With DFT (r2SCAN), we obtain for Sc3MgNi8 [R3m, #160] a real relative permittivity (n² − k²) at 633 nm of -11 and an imaginary permittivity ε″ at 633 nm of 18. Calculations on Sb-121 Mossbauer data on LaNiSb [P-6m2, #187] with DFT (r2SCAN) yield a Sb IS vs. InSb of 2.14 mm/s, an eQV_zz(Sb) of 2.02 mm/s, a main component Vzz of the EFG tensor at Sb of -4.61 ×10²¹ V/m² and an antimony electric field gradient (EFG) asymmetry parameter of 0.00. Calculations on Tl2YScTe4 [P2/m] with r²SCAN+rVV10 yield a formation energy of -1.15 eV atom⁻¹. Calculations on FeTi3V2(PO4)6 [R3, #146] with r²SCAN+U yield a density of states effective mass for electrons of 6.5 m₀, a Nc at room temperature of 4.2e+20 per cm³, an energy of the next same-spin conduction band above the lowest conduction band of 0.12 eV, a separation between Ec↑ and Ec↓ of 0.13 eV, a density of states effective mass of holes of 18 m₀ and a valence-band effective DOS at room temperature of 1.8e+21 per cm³. With r²SCAN+SOC, we obtain for K4AuBr3 [Cmmm, #65] a r2SCAN+SOC band gap of 3.47 eV. Calculations on BaSr6Ir [C2/c, #15] with DFT (r2SCAN) yield a calculated energy gap of 0.00 eV. With DFT (r2SCAN), we obtain for CuSi2P3 [Cc, #9] an effective mass of holes at 21° to the ab-plane normal of 0.25 m₀, a hole effective mass at 21° from the a axis of 0.71 m₀ and a hole effective mass along b of 6.7 m₀. With r²SCAN+rVV10, we obtain for K2TlAgCl6 [P2_1/c, #14] a closest Tl–Cl contact distance of 2.60 Å, a closest Ag–Cl contact distance of 2.65 Å and a closest K–Cl contact distance of 3.12 Å. Calculations on Ni2IrSb6 [P-31m, #162] with DFT (r2SCAN) yield a main component Vzz of the EFG tensor at Ni of 1.14 ×10²¹ V/m², a nickel electric field gradient (EFG) asymmetry parameter of 0.00, a Ni quadrupolar coupling constant CQ (absolute value) of 4.48 MHz, a highest pure quadrupole resonance frequency of nickel of 2.24 MHz, a main component Vzz of the EFG tensor at Sb of 20.2 ×10²¹ V/m² and an antimony electric field gradient (EFG) asymmetry parameter of 0.29. With DFT (r2SCAN), we obtain for La4Ni3Ge12 [Pmm2] a bare plasma frequency ωpl of 3.50 eV, a root-mean-square Fermi velocity of 5.80 ×10⁵ m/s, a ρ·λ of 25.5 ×10⁻¹⁶ Ω m², an ωp,min of 1.16 eV, a largest intraband plasma frequency of 4.53 eV and a ρλ product along the best axis of 15.0 ×10⁻¹⁶ Ω m². Calculations on BaTb2Te4 [Pnma, #62] with r²SCAN+rVV10 yield a formation energy of -1.85 eV atom⁻¹. With DFT (r2SCAN), we obtain for Y3RhPt2Al2Sn [Amm2, #38] a main component Vzz of the EFG tensor at Rh of 5.00 ×10²¹ V/m², a rhodium electric field gradient (EFG) asymmetry parameter of 0.95, a main component Vzz of the EFG tensor at Al of 1.13 ×10²¹ V/m², an aluminum electric field gradient (EFG) asymmetry parameter of 0.77, an Al quadrupolar coupling constant CQ (absolute value) of 4.01 MHz and a highest pure quadrupole resonance frequency of aluminum of 1.10 MHz. With hybrid DFT (HSE06), we obtain for Nd3IrO7 [P21/c] (remark: 4f levels left out) a calculated direct gap Eg^dir of 1.91 eV. Calculations on HgGaAlSe2S2 [C2, #5] with hybrid DFT (HSE06) yield a calculated energy gap of 2.36 eV. With r²SCAN+rVV10, we obtain for NaAgMgI4 [Imma] an Ag 4d orbital occupancy per atom of 9.9, a DOS-weighted average of E − E_VBM over occupied Ag 4d states of -2.53 eV, an I 5p orbital occupancy per atom of 5.6 and a DOS-weighted average of E − E_VBM over occupied I 5p states of -1.72 eV. Calculations on Ba2CaGa2 [R-3m] with DFT (r2SCAN) yield a shear modulus G of 10.5 GPa, a Young's modulus of 27.2 GPa, a Poisson ratio of 0.30, a theoretical density of 4.41 g/cc, an incompressibility K of 22.1 GPa and an elastic anisotropy (universal index) of 3.8.